Computed values

| Formula | Space group | Case | Theory | Remark | Result |
|---|---|---|---|---|---|
| non-crystalline In-Zn oxide of metal composition In:Zn = 1:1 | - | O atom (bonded to 2 In and 2 Zn; 3.31 Å from the defect) at an O vacancy (charge 0; the missing O was bonded to 1 In and 2 Zn; nearest metals Zn at 1.4 Å, Zn at 1.7 Å, In at 1.9 Å, Zn at 3.4 Å and Zn at 3.5 Å) | DFT (r2SCAN) | not checked against measurements; a learned potential made the glass; with the core hole its sign may differ | initial-state O 1s binding-energy shift (relative to its element's mean in the defect-free film) 0.14 eV; initial-state O 1s binding-energy shift (relative to the same atom without the defect) 0.02 eV |
| reaction Ru(C2H5)Cp(CO)2* + O* → Ru(CH3CH)Cp(CO)2* + OH* on Ru(10-11) | - | - | r²SCAN+rVV10//rev-vdW-DF2 | the same calculation in rev-vdW-DF2 missed its lab check; the barrier may be far too high, as the path may not begin at the reactant's lowest pose | activation barrier from the separately adsorbed reactants 1.75 eV |
| In-Ga-Zn oxide (amorphous, 5:1:6 metal atomic ratio) | - | In atom (bonded to 4 O and 1 H; to 5 O without the defect; 1.83 Å from the defect) at an O vacancy holding one H (charge -1; as H on metal; the missing O was bonded to 2 In and 2 Zn; nearest metals Zn at 1.8 Å, In at 1.9 Å, In at 1.9 Å, Zn at 2.5 Å and Zn at 3.1 Å) | DFT (r2SCAN) | such values missed their lab check, which had only other elements; a learned potential made the glass; the structure isn't a minimum in HSE06; metals trap two of the electrons, and in HSE06 such forms are almost never as stable as charge +1 | quadrupole coupling C_Q of ¹¹⁵In -253 MHz; field-gradient asymmetry η 0.79 |
| aq. reaction producing H2SO4 + GeH2(OH)(GeH3) from S(O)2(OH)(OOH) + GeH3(GeH3) | - | undissociated molecules at 1 mol/L in pure water, no explicit solvent | ωB97M-V/C-PCM//B3LYP-D4 | checked against only a few measurements | Gibbs energy of reaction at 25 °C -366.4 kJ/mol |
| H/Si(111) (initially one H atop each surface Si) with 7.8 × 10¹⁴ cm⁻² of the H replaced by Br | - | recoil ejection of SiBr from the surface, kick along the outward normal to the group SiBr as a whole, which has 3 Si-Si bonds to the surface and whose Si lies 2.23 Å below the highest atom, 1.15 nm² cell at 0 K | r²SCAN molecular dynamics | this method missed its lab check on differences between elements' cohesive energies; a weaker kick already tears the group apart; the threshold for a recoil of one of its atoms alone could be quite different | threshold recoil energy 15.7 eV; ratio of the threshold recoil energy to the frozen-atom removal energy 2.60 |
| cubic rhodium (Rh) | Fm-3m, cubic | (7 7 -1) facet, unreconstructed, vicinal to (110) | LDA on rescaled PBEsol geometries | not checked against measurements | surface energy 3.07 J/m² |
| reaction hfac* → CF3C(O)CC(CF3)O* + H* on Al/Cu-terminated η2-CuAl(001) (axes b < c < a) | - | hfac: hexafluoroacetylacetonate | RPBE//rev-vdW-DF2 | not checked against measurements | reaction energy (each species adsorbed separately) 0.55 eV |
| monoclinic zirconia | P2_1/c, monoclinic | hydrogen-niobium pair (H_i–Nb_Zr), charge +1, spin 1/2, about C1 symmetry, nucleus: O with 1 Nb at 2.15 Å and 3 Zr at 2.17 to 2.28 Å, 2.15 Å from the atom with the most spin | DD-PBE0 on HSE06 geometries | - | isotropic ¹⁷O hyperfine coupling a -0.85 MHz; axial ¹⁷O hyperfine coupling b (A∥ = a + 2b) -3.06 MHz; quadrupole coupling eQVzz/h of ¹⁷O 1.03 MHz; net spin on the atom (in its Voronoi cell) 0.022 electrons |
| bare Ni(111) | - | ordered monolayer of the carboxylic acid C7H5F9O2 (R-COOH → RCOO* + ½ H2, R = 1H,1H,2H,2H-perfluorohexyl), 3.21 molecules per nm², 1 per cell | BEEF-vdW on rev-vdW-DF2 geometries | this kind of calculation missed its lab check; such changes were mostly too negative | change in work function on coating 0.76 eV |
| non-crystalline In-Zn oxide of metal composition In:Zn = 2:1 | - | O atom (bonded to 2 In and 2 Zn; 3.37 Å from the defect) at interstitial H (charge +1; as a hydroxyl; nearest metals Zn at 2.3 Å, In at 2.6 Å, In at 2.7 Å, In at 2.7 Å and In at 2.8 Å) | DFT (r2SCAN) | not checked against measurements; a learned potential made the glass; the structure isn't a minimum in HSE06; without the cell's charged background, about 0.2 eV higher per unit of positive charge; with the core hole its sign may differ | initial-state O 1s binding-energy shift (relative to its element's mean in the defect-free film) 0.08 eV; initial-state O 1s binding-energy shift (relative to the same atom without the defect) 0.09 eV |
| amorphous Si3N4 with F and NH surface densities of 4.3 and 4.3 nm⁻², respectively | - | etch step (*N)SiF3 + HF(g) + HF(g) → *NH + HF(g) + SiF4(g) (HF breaking the last Si-N back bond, with a second HF as the proton's relay; once the site has reacted with 2 HF), at the Si that starts bonded to F at 1.57, F at 1.57, F at 1.58 and N at 1.68 Å, whose 1.68 Å bond breaks, 1.16 nm² cell | transition-state theory on r²SCAN+rVV10 | this method missed its lab check on barriers; a higher saddle may lie on the way; a proton is already shared or passed in the adsorbed state; its edge-sharing tetrahedra may be unusually reactive; one patch of a glass that a learned potential made; one site of one small amorphous model; the reference surface relaxed to a lower form; the surface is metastable, as it has a lower form | log10 of the rate constant of crossing the barrier in s⁻¹ (from the adsorbed state, 25 °C) -10.9; log10 of the rate constant of crossing the barrier in s⁻¹ (from the adsorbed state, 250 °C) -1.0; log10 of the rate constant of crossing the barrier in s⁻¹ (from the adsorbed state, 600 °C) 4.3 |
| rhombohedral bismuth selenide | R-3m, rhombohedral | fluorine substitutional on selenium (F_Se), on the 6c site with 3 Bi neighbours at a mean 2.85 Å, in the growth that favours it most, with chemical potentials relative to the elements of -3.57 eV for F and -0.73 eV for Se | r²SCAN+rVV10 with HSE06 band edges | not checked against measurements | formation energy with Fermi level at valence band top (charge +1) 0.21 eV; formation energy with Fermi level at valence band top (charge -1) 2.57 eV; formation energy with Fermi level in mid gap 0.61 eV |
| interstitial N2 in a-InGaZnO with In:Ga:Zn = 1:1:2 | - | mean over sites beside voids | HISS | a learned potential made the glass; not checked against measurements; a lower hop is often missed; one hop doesn't show how mobile it is | lowest single-hop barrier (charge 0, N2 moves to another place) 2.04 eV |
| Ta(110) with 3.3×10¹⁴ cm⁻² F adsorbed on the terrace | - | etch step *TaF3 + *F → TaF4(g) (the Ta is an adatom, and takes F from the terrace), 1.23 nm² cell | transition-state theory on RPBE//r²SCAN+rVV10 | not checked against measurements; a lower path may exist; its electronic state is in doubt; the products lie above the transition state | log10 of the rate constant of crossing the barrier in s⁻¹ (from the start of the path, 25 °C) 3.2; log10 of the rate constant of crossing the barrier in s⁻¹ (from the start of the path, 250 °C) 7.6; log10 of the rate constant of crossing the barrier in s⁻¹ (from the start of the path, 600 °C) 9.9 |
| In-Ga-Zn oxide (amorphous, 2:1:3 metal atomic ratio) | - | O atom (bonded to 3 In and 1 Zn; 2.26 Å from the defect) at an O vacancy (charge +2; the missing O was bonded to 1 In, 1 Ga and 2 Zn; nearest metals Zn at 2.2 Å, Ga at 2.3 Å, Zn at 2.4 Å, In at 2.6 Å and Zn at 3.4 Å) | DFT (r2SCAN) | such values missed their lab check; a learned potential made the glass | quadrupole coupling C_Q of ¹⁷O 2.61 MHz; field-gradient asymmetry η 0.55 |
| rearranged form of amorphous Al2O3 with F, then modified (O replaced by 2 F: 1.8 per nm²) | - | recoil ejection of AlF from the surface, kick along the outward normal to the group AlF as a whole, which has 1 Al-O and 3 Al-F bonds to the surface and whose Al lies 1.46 Å below the highest atom, 1.11 nm² cell at 0 K | r²SCAN+rVV10 on r²SCAN geometries | not checked against measurements; a learned potential made the glass | frozen-atom removal energy (to take neutral AlF far away with every atom frozen) 12.69 eV |
| Mn_Ni substitutional defect at the coincidence interface of NiSi2(111) terminated by Si and TiN(111) terminated by Ti | - | one solute atom per 0.88 nm², matched at 7:12 surface cells, rotated by 10.9°, TiN strained by -2.8% and -2.8% | DFT (r2SCAN) | not checked against measurements; an idealized interface, with no sites tried inside the TiN; the conductor would break within itself first | free-surface segregation energy from a substitutional site in bulk NiSi2 (negative if bound) (solute on the TiN fracture surface) 3.01 eV |
| Pt(111)/m-HfO2(010)/Pt(111) MIM stack | - | Pt atom (bonded to 1 O at 2.00 Å and 9 Pt at 2.70 to 2.96 Å; bonded to the added O; in the electrode's outer plane) at interstitial O (1.9 Å into the monoclinic HfO2(010) from the electrode's outer plane) in a stack | DFT (r2SCAN) | one small model of the interface | Bader charge of Pt (ground state) 0.23 e |
| second transition state in the aqueous cleavage of the Si-N bond of Si(OSi(OH)3)(OH)2-NHSiH3 (a cluster model of nitride with silica on it) by water (helped by NH3) | - | 3 further explicit waters, etchant at 1 mol/L, associative path; at this point: H transfer | B3LYP-D4/C-PCM | - | Si-N distance (bond to the leaving group) 1.890 Å; magnitude of the imaginary frequency 1085 cm-1 |
| gas-phase reaction ScCl2I + HI → ScClI2 + HCl | - | - | collision-limit rate theory on r²SCAN-D4//ωB97X-D3(BJ) | the same calculation in ωB97M-V missed its lab check on rates; no saddle was found, and the real rate may be far lower | log10 of an upper bound on the rate constant in cm³ molecule⁻¹ s⁻¹ (100 °C, high-pressure limit) -11.3; log10 of an upper bound on the rate constant in cm³ molecule⁻¹ s⁻¹ (200 °C, high-pressure limit) -10.9; log10 of an upper bound on the rate constant in cm³ molecule⁻¹ s⁻¹ (300 °C, high-pressure limit) -10.7; log10 of an upper bound on the rate constant in cm³ molecule⁻¹ s⁻¹ (400 °C, high-pressure limit) -10.5 |
| non-crystalline In-Ga oxide of metal composition In:Ga = 1:1 | - | In atom (bonded to 5 O at 2.07 to 2.32 Å), defect-free, quenched sample 6 | LAK on r²SCAN geometries | such values missed their lab check, which had only other elements; a learned potential made the glass | quadrupole coupling C_Q of ¹¹⁵In 275 MHz |
| In and La co-doped wurtzite AlN (16.7% and 16.7% of cation sites, respectively) | - | stress-free, one quasi-random Al32In8La8N48 cell, single domain | hybrid DFT (HSE06) | not checked against measurements | elastic constant C11 259 GPa; elastic constant C12 121 GPa; elastic constant C13 99 GPa; elastic constant C33 285 GPa; elastic constant C44 72 GPa |
| adsorbed NH2 on Ir(111) with preadsorbed CH2CHCH2 at 2.9 per nm² | - | 1.03 nm² cell | RPBE//rev-vdW-DF2 | the same calculation in rev-vdW-DF2 missed its lab check on clean surfaces | formation energy (against NH3(g) and H2(g)) 0.54 eV; change in adsorption energy from the clean surface (positive if weaker) 0.46 eV |
| a free-standing (111) film of 6 cation layers cut from monoclinic (P21/c) Hf0.5Zr0.5O2 | - | Hf and Zr in alternate planes, bare, doped with 1 Ti for Hf per 49 Å² cell, dopants in the outermost cation layer | r²SCAN+rVV10 | not checked against measurements | mean change on doping in the bond vectors of cation layer 1 (counted from the face near the dopants) 0.20 Å; mean change on doping in the bond vectors of cation layer 2 (counted from the face near the dopants) 0.06 Å; mean change on doping in the bond vectors of cation layer 3 (counted from the face near the dopants) 0.02 Å; mean change on doping in the bond vectors of cation layer 4 (counted from the face near the dopants) 0.01 Å; mean change on doping in the bond vectors of cation layer 5 (counted from the face near the dopants) 0.01 Å; mean change on doping in the bond vectors of cation layer 6 (counted from the face near the dopants) 0.00 Å |
| H3O⁺-assisted B–O bond scission by aqueous H3PO4 in the B(OH)2–OSi(OH)3 cluster model of borosilicate glass | - | 3 further explicit waters, etchant at 1 mol/L, its parts already together, associative path | r²SCAN-D4/SMD//B3LYP-D4 | this method missed its lab check | Gibbs energy of the reactant complex relative to the separated reactants (25 °C) 15.1 kJ/mol; Gibbs energy of the first transition state relative to the separated reactants (B-O forms, 25 °C) 49.3 kJ/mol; Gibbs energy of the first intermediate relative to the separated reactants (adduct, 25 °C) 34.0 kJ/mol; Gibbs energy of the second intermediate relative to the separated reactants (adduct, 25 °C) 57.7 kJ/mol; Gibbs energy of the product complex relative to the separated reactants (25 °C) 36.9 kJ/mol |
| α-cristobalite SiO2(101) with 4.9 single silanols per nm² | - | reaction O-ZnMe* + H → O-Zn* + CH4 (ligand's removal by a hydrogen atom; following O-H* + ZnMe2 → O-ZnMe* + CH4; the grafted Zn is bonded to one O of the surface), 1.63 nm² cell | HSE06-D3(BJ)//r²SCAN+rVV10 | not checked against measurements | activation barrier (from the adsorbed state) 0.50 eV; transition-state energy (relative to the separated reactants) 0.50 eV; reverse barrier (from the adsorbed products) 2.08 eV; overall barrier (largest rise from any state to a later one, desorption included) 0.50 eV |
| In-Ga-Zn oxide (amorphous, 10:1:1 metal atomic ratio) | - | O atom (bonded to 3 In; 3.60 Å from the defect) at an O vacancy (charge +2; the missing O was bonded to 2 In and 1 Ga; nearest metals Ga at 2.1 Å, In at 2.4 Å, In at 2.4 Å, Zn at 2.9 Å and In at 3.5 Å) | LAK on r²SCAN geometries | such values missed their lab check; a learned potential made the glass | quadrupole coupling C_Q of ¹⁷O 2.26 MHz |
| tetragonal ordered In0.5Al0.5P | P-4m2, tetragonal | interstitial boron atom (B_i), with the pure elements as reservoirs | hybrid DFT (HSE06) | a lower state may be missing; not checked against measurements | formation energy with Fermi level in mid gap 3.68 eV; most stable charge with Fermi level in mid gap 1 e; formation energy with Fermi level at valence band top (charge +3) 1.66 eV; formation energy with Fermi level at valence band top (charge +1) 2.55 eV; formation energy with Fermi level at valence band top (charge 0) 4.04 eV; formation energy with Fermi level at valence band top (charge -1) 5.70 eV |
| cubic ordered Ga0.25Al0.75P | P-43m, cubic | platinum substitutional on aluminum (Pt_Al), an ordered alloy | DFT (r2SCAN) | this charge state isn't settled | Bader charge of the Pt atom (defect charge +1) -0.25 e; Bader charge of the Pt atom (defect charge 0) -0.26 e; Bader charge of the Pt atom (defect charge -1) -0.30 e |
| gallium arsenide (GaAs) | - | tellurium-oxygen pair (Te_As–O_As), charge +1, spin 1/2, about C1 symmetry, nucleus: Ga with 3 As at 2.46 Å, with the most spin | r²SCAN on HSE06 geometries | this charge is never the stable one | net spin on the atom (in its Voronoi cell) 0.370 electrons |
| amorphous InGaZnO4 of low density (4.75 g/cm³) | - | O vacancy holding one H (charge 0; as H on metal; the missing O was bonded to 3 In; nearest metals In at 2.3 Å, In at 2.3 Å, In at 3.0 Å, Zn at 3.2 Å and Ga at 3.2 Å) | DFT (r2SCAN) | not checked against measurements; a learned potential made the glass; this form is never the stable one in HSE06 | standard deviation of the whole ESR pattern from In, Ga and H hyperfine splittings 562.5 mT; standard deviation of the whole ESR pattern from In, Ga and H hyperfine splittings (without the nucleus that adds most) 13.5 mT; participation ratio of the spin (as a share of a cell of about 170 atoms) 0.030 |
| one Zn atom on free-standing monolayer 1T-PtSe2 with one Pt vacancy | - | where it lands from below | r²SCAN+rVV10 | - | Bader charge of Zn 0.77 e; Hirshfeld moment of Zn 0.00 μB; net spin moment 0.0 μB; shortest Zn-Se distance 2.34 Å |